Computed values

gas-phase dissociative electron attachment e⁻ + Pt(CO)2(SMe2) → Pt(CO)2⁻ + Me2S by PBE0-D3(BJ)//ωB97X-D3(BJ) (remark: not checked against measurements) -> minimum energy thermochemically required for the reaction at 0 K -0.22 eV
gas-phase dissociative electron attachment e⁻ + Al(nPr)Cl → AlCl + nPr⁻ by ωB97M-V//ωB97X-D3(BJ) (remark: not checked against measurements) -> minimum energy thermochemically required for the reaction at 0 K 1.21 eV
dissociative attachment process e + RuO₃F₂ → F + RuO₃F⁻ in the gas phase by r²SCAN-D4//ωB97X-D3(BJ) (remark: not checked against measurements) -> minimum energy thermochemically required for the reaction at 0 K -0.99 eV
gas-phase dissociative electron attachment e⁻ + GeMeEt → GeMe⁻ + C2H5 by r²SCAN-D4//ωB97X-D3(BJ) (remark: not checked against measurements) -> minimum energy thermochemically required for the reaction at 0 K 1.37 eV